Calculated properties

harmonic transition-state theory on r²SCAN+rVV10//rev-vdW-DF2 run on reaction Ti(NH3)(Cp)* → Ti(NH3)* + (Cp)* on N/Ti-terminated TiN(100) (remark: the same calculation in rev-vdW-DF2 missed its lab check on barriers) finished: base-10 logarithm of the forward reaction rate constant in s⁻¹ at 200 °C = -6.4, base-10 logarithm of the forward reaction rate constant in s⁻¹ at 300 °C = -2.9, base-10 logarithm of the forward reaction rate constant in s⁻¹ at 400 °C = -0.4, log10 of the reverse rate constant in s⁻¹ at 300 °C, per site at unit coverages = 11.7
LAK on r²SCAN geometries run on amorphous In-Ga-Zn oxide (In:Ga:Zn = 3:1:1), O atom (bonded to 3 In and 1 Ga; 2.52 Å from the defect) at interstitial H (charge +1; as a hydroxyl; nearest metals In at 2.5 Å, Ga at 2.6 Å, In at 2.7 Å, In at 2.7 Å and In at 2.8 Å) (remark: such values missed their lab check; a learned potential made the glass) finished: ¹⁷O QCC (C_Q) = -2.93 MHz
r2SCAN meta-GGA run on magnesium-doped Hf0.5Zr0.5O2 in the polar Pca2_1 phase, Mg on 3.12% of cation sites with compensating V_O on 1.56% of O sites, (111) film, εxx = εyy = 0%, single SQS cell (Zr16Hf15MgO63) (remark: not checked against measurements) finished: tr(ε^S)/3 (static, relative) = 23.7, out-of-plane static relative permittivity of the film, strain-clamped = 23.9, tr(ε∞)/3 = 4.80, long-axis (a) static dielectric constant, strain-clamped = 20.3, static dielectric tensor component ε22 at constant strain = 25.3, static relative permittivity εr along the polar c-axis at constant strain = 25.4
rev-vdW-DF2 run on sublimation Zn2(S2CNEt2)2(Et)2(s) → Zn2(S2CNEt2)2(Et)2(g), molecular crystal, SG P21/c, 2 f.u./primitive cell (remark: this method missed its lab check on differences between like compounds; probably too high, as the crystal has no thermal expansion or disorder) finished: S_gas − S_solid at 298 K and 1 bar = 262 J/(mol K)
PBEsol ΔSCF on r²SCAN geometries run on AlN, Si_Al-V_N pair, charge 0, atom: N with 1 Si at 1.85 Å and 3 Al at 1.91 to 1.93 Å, 1.8 Å from the defect (remark: such values missed their lab check) finished: EB(N 1s) − EB(N 1s, perfect crystal) = 0.27 eV
rev-vdW-DF2//r²SCAN+rVV10 run on a-TiO2 (4.1 OH/nm²), reaction O-[C3H9Si]* + MoCl5 → O-MoCl4* + [C3H9Si]Cl at a full inhibitor layer of (dimethylamino)trimethylsilane (bound by SiMe3(NMe2) + H* → SiC3H9* + C2H7N; 3.4 per nm²), less one molecule per cell,, 1.46 nm² supercell (remark: not checked against measurements; one patch of a glass that a learned potential made) finished: E(adsorbed products) − E(separated reactants) = -0.98 eV
transition-state theory on r²SCAN+rVV10 run on amorphous Ta2O5 with 4.7 OH per nm², (ethylcyclopentadienyl)(pyrrolyl)ruthenium adsorbed, 1.27 nm² cell (remark: not checked against measurements; one patch of a glass that a learned potential made; the slab has a lower form) finished: Arrhenius activation energy for molecular desorption (250 °C) = 1.83 eV, lg(A/s⁻¹) for desorption of the undissociated molecule, T = 250 °C = 18.7, decadic logarithm of the molecular desorption rate constant in s⁻¹ at 150 °C = -3.1, decadic logarithm of the molecular desorption rate constant in s⁻¹ at 250 °C = 1.1, decadic logarithm of the molecular desorption rate constant in s⁻¹ at 350 °C = 3.9, decadic logarithm of the molecular desorption rate constant in s⁻¹ at 450 °C = 5.9
rev-vdW-DF2 run on NH/Ir(111) (remark: this method missed its lab check) finished: formation energy (reference species: NH3(g), H2(g)) = -0.21 eV
r²SCAN+rVV10 run on O-decorated MoS2 single layer, 2.9 O adatoms per nm², 1.40 nm² surface cell (remark: this coverage is unstable against its neighbours, or a lower structure was missed) finished: mean QTAIM (Bader) atomic charge of added O bonded to 1 S = -1.20 e, average O–S bond length of added O bonded to 1 S = 1.469 Å
transition-state theory on HSE06-D3(BJ)//r²SCAN+rVV10 with a ωB97M-V cluster correction run on Si(111), with one H on each top Si atom, etch step (*Si)SiHCl2 + HF(g) → *SiH + SiHCl2F(g) (HF breaking the last Si-Si back bond), 1.15 nm² cell (remark: r2SCAN+rVV10 missed its lab check on barriers) finished: common logarithm of the rate in s⁻¹ per empty site for crossing the barrier from the gas at 1 Torr and 25 °C = -21.6, common logarithm of the rate in s⁻¹ per empty site for crossing the barrier from the gas at 1 Torr and 250 °C = -11.2, common logarithm of the rate in s⁻¹ per empty site for crossing the barrier from the gas at 1 Torr and 600 °C = -5.5, log10 of the forward rate constant (s⁻¹) at 25 °C, starting from the adsorbed reactant = -15.2, log10 of the forward rate constant (s⁻¹) at 250 °C, starting from the adsorbed reactant = -3.8
HSE06 hybrid DFT run on single Ru atom adsorbed on a suspended h-BN monolayer (remark: not checked against measurements) finished: binding energy of the free neutral atom to the sheet (positive if bound) = 0.38 eV
rev-vdW-DF2 run on dissociation of SiCl3OC(CH3)(CHC(CH3)(O))* into SiCl2OC(CH3)(CHC(CH3)(O))* and Cl* on Si-terminated IrSi(011) (lattice parameters b < a < c) (remark: this method missed its lab check; a lower, chelated state may have been missed) finished: forward activation barrier from the adsorbed reactant = 0.77 eV